{"compound": "zinc-blende GaAs", "space_group": "F-43m", "system": "interstitial Co", "method": "HSE06 hybrid DFT", "remark": "this charge state isn't settled", "nearest-neighbour Co–Ga distance, charge state +1 [angstrom]": 2.54}
{"compound": "gallium phosphide", "system": "cobalt interstitial (Coᵢ)", "method": "HSE06 hybrid DFT", "nearest-neighbour Co–Ga distance, charge state +1 [angstrom]": 2.48, "nearest-neighbour Co–P distance, charge state 0 [angstrom]": 2.23, "nearest-neighbour Co–P distance, charge state -1 [angstrom]": 2.21}